First-principles data

Crystal & Space group & Case & measured & Theory & Calculated energy band gap [eV] \\
\hline
irarsite (IrAsS) & P2$_1$3 & - & - & DFT-HSE06 & 2.61 \\
Zr$_4$AlGe (zirconium aluminum germanide) & I422 & - & - & DFT-HSE06 & 0.00 \\
CuC$_2$N$_3$ & Cmcm & +2% biaxial strain parallel to (010), zero out-of-plane strain & - & HSE06+D3 & 3.90 \\
MgSnO$_3$ (magnesium tin oxide) & P2$_1$/m & in the MgGeO$_3$ lattice & MgSnO3 (phase not stated): optical gap 3.38 eV (film, direct allowed, spray-deposited from 1:1 Mg:Sn solution, annealed at 500 C, Tauc plot) & HSE06+D3 & 3.27 \\